Simulation summary

crystal, symmetry, theory, ∂Eg/∂p [meV/GPa], computed band gap volume deformation potential [eV], computed dE_g^dir/d ln V [eV], modulus of hydrostatic compression [GPa]
Ge3NbO9Rb, "P-6c2, hexagonal", DFT (r2SCAN), 46.5, -3.14, -3.86, 67.5
AsSbSr3, "P21/c, monoclinic", r2SCAN+rVV10, 41.4, -1.37, -1.37, 33.0